DFT results

| crystal | space group | functional | result |
|---|---|---|---|
| YZr₂Ag | P4mm, tetragonal | r2SCAN | elastic constant C11 133 GPa; elastic constant C12 36.0 GPa; elastic constant C13 66.3 GPa; elastic constant C33 112 GPa; elastic constant C44 52.0 GPa; elastic constant C66 28.1 GPa |
| ordered ScZr₀.₅Ti₀.₅N₂ | P2/m, monoclinic | r2SCAN | elastic constant C11 487 GPa; elastic constant C12 119 GPa; elastic constant C13 125 GPa; elastic constant C22 484 GPa; elastic constant C23 125 GPa; elastic constant C33 476 GPa |
| Y3Tl5 | Cmcm | r2SCAN | elastic constant C44 18.5 GPa; elastic constant C55 22.3 GPa; elastic constant C66 31.4 GPa |
| Zn6GaAl12 | R-3 | r2SCAN | elastic constant C11 127 GPa; elastic constant C12 68.8 GPa; elastic constant C13 66.4 GPa; elastic constant C33 139 GPa; elastic constant C44 34.7 GPa; elastic constant C14 1.1 GPa |
| C₁₄H₁₄CdN₆O₃S₂ | C2/c, monoclinic | r²SCAN+rVV10 | elastic constant C44 6.1 GPa; elastic constant C55 11.3 GPa; elastic constant C66 9.4 GPa; elastic constant C15 -14.1 GPa; elastic constant C25 -8.8 GPa; elastic constant C35 -3.4 GPa |
| C₂₀H₃₆I₂N₄NiO₂ | P1̄, triclinic | r²SCAN+rVV10 | elastic constant C24 1.2 GPa; elastic constant C25 0.8 GPa; elastic constant C26 1.4 GPa; elastic constant C34 -5.6 GPa; elastic constant C35 -1.0 GPa; elastic constant C36 0.2 GPa |
| AgScCr₂O₈·2H₂O | P1̄, triclinic | r2SCAN | elastic constant C24 -9.6 GPa; elastic constant C25 4.8 GPa; elastic constant C26 -5.6 GPa; elastic constant C34 5.7 GPa; elastic constant C35 6.6 GPa; elastic constant C36 -3.4 GPa |
| ZrRhPdIn | F-43m | r2SCAN | elastic constant C11 186 GPa; elastic constant C12 156 GPa; elastic constant C44 66.3 GPa |